Simulation summary

Q: What does r²SCAN+rVV10 with HSE06 band edges give for CdS(110) (F-43m) contacted by Ti$_{2}$AlC(0001) (P6$_{3}$/mmc), lattice match 3 (remark: this method failed a lab check: a barrier's change between two metals on one substrate)?
A: The Schottky barrier Φ$_{n}$ is -0.135 eV and the Schottky barrier Φ$_{p}$ is 2.25 eV.